First-principles data

Compound & Space group & System & Functional & Remark & Result \\
\hline
Mg$_{2}$Cd$_{3}$HgTe$_{6}$ & P-4m2, tetragonal & neutral Cd antisite on the Te site (Cd$_{Te}$) (site 2 of 3), 24-atom supercell & rev-vdW-DF2 & - & calculated largest energy gap near the Fermi level 0.371 eV; calculated highest occupied to lowest unoccupied eigenvalue gap 0.000 eV \\
Y2ScInN4 & Pmm2 & Cd substituting for In, 1 in 4 & r²SCAN+D3(BJ)-ATM & doubtful: the moment doesn't fit the electron count, so bands are partly filled on this k-mesh & calculated largest energy gap near the Fermi level 0.911 eV; calculated highest occupied to lowest unoccupied eigenvalue gap 0.000 eV \\
ordered Sn$_{0.25}$Ge$_{0.75}$Se$_{0.25}$Te$_{0.75}$ & Pm, monoclinic & neutral Se antisite on the Te site (Se$_{Te}$) (site 1 of 3), 32-atom supercell & GW (G0W0@r²SCAN) & - & calculated largest energy gap near the Fermi level 0.459 eV; calculated highest occupied to lowest unoccupied eigenvalue gap 0.459 eV \\
H1 K3 O1 S4 W1 & Pmn2$_1$, #31 & - & PBE0 & - & calculated largest energy gap near the Fermi level 4.193 eV; calculated highest occupied to lowest unoccupied eigenvalue gap 4.193 eV \\
Na$_{2}$CdSnCl$_{6}$ & R3, rhombohedral & - & HSE06 & - & calculated largest energy gap near the Fermi level 3.693 eV; calculated highest occupied to lowest unoccupied eigenvalue gap 3.693 eV \\
ZrMo$_{2}$O$_{8}$ & P-3m1, trigonal & Mo-site As (As$_{Mo}$), x_As = 25% & r²SCAN+D3(BJ) & - & calculated largest energy gap near the Fermi level 3.263 eV; calculated highest occupied to lowest unoccupied eigenvalue gap 0.000 eV \\
ZrGe$_{2}$O$_{6}$ & C2/c, monoclinic & Zr-site Bi (Bi$_{Zr}$), 1 out of 4 & DD-RSH-CAM & - & calculated largest energy gap near the Fermi level 3.506 eV; calculated highest occupied to lowest unoccupied eigenvalue gap 2.925 eV; net μ$_{spin}$ per cell 1 μB; highest spin magnetic moment among all atomic sites 0.235 μB \\
Ba$_{2}$Sc$_{2}$O$_{5}$ & Pbam, orthorhombic & - & r²SCANh & - & calculated largest energy gap near the Fermi level 3.909 eV; calculated highest occupied to lowest unoccupied eigenvalue gap 3.909 eV \\
Rb3KS2 & P-4m2 & Br substituting for S, 1 in 8 & HSE06 & - & calculated largest energy gap near the Fermi level 2.485 eV; calculated highest occupied to lowest unoccupied eigenvalue gap 0.000 eV \\
ordered Sr$_{0.5}$Ca$_{0.5}$MoO$_{4}$ & I-4m2, tetragonal & - & RS-DDH & - & calculated largest energy gap near the Fermi level 6.892 eV; calculated highest occupied to lowest unoccupied eigenvalue gap 6.892 eV \\
LaP$_{2}$ & Cc, monoclinic & La-site Zr (Zr$_{La}$) (site 2 of 4), 1 out of 8 & HSE06 & - & calculated largest energy gap near the Fermi level 0.783 eV; calculated highest occupied to lowest unoccupied eigenvalue gap 0.000 eV \\
OsSbTe & P2$_{1}$/c, monoclinic & - & r²SCAN+rVV10 & - & calculated largest energy gap near the Fermi level 0.997 eV; calculated highest occupied to lowest unoccupied eigenvalue gap 0.997 eV \\
Y$_{2}$MnSnO$_{6}$ & R3, rhombohedral & neutral O-site vacancy (V$_{O}$) (site 2 of 2), 40-atom supercell & HSE06 & - & calculated largest energy gap near the Fermi level 2.653 eV; calculated highest occupied to lowest unoccupied eigenvalue gap 2.653 eV; net μ$_{spin}$ per cell 20 μB; highest spin magnetic moment among all atomic sites 4.562 μB \\
Sr$_{2}$AlNbO$_{6}$ & Fm-3m, cubic & - & HSE06 & - & calculated largest energy gap near the Fermi level 4.504 eV; calculated highest occupied to lowest unoccupied eigenvalue gap 4.504 eV \\
GaAl7N8 & Amm2 & - & TASK & - & calculated largest energy gap near the Fermi level 4.464 eV; calculated highest occupied to lowest unoccupied eigenvalue gap 4.464 eV \\
Mg$_{3}$Nb$_{6}$O$_{11}$ & P-3m1, trigonal & Mg-site Ba (Ba$_{Mg}$) (6-fold site), 1 out of 6 & vdW-DF-cx & - & calculated largest energy gap near the Fermi level 0.478 eV; calculated highest occupied to lowest unoccupied eigenvalue gap 0.478 eV \\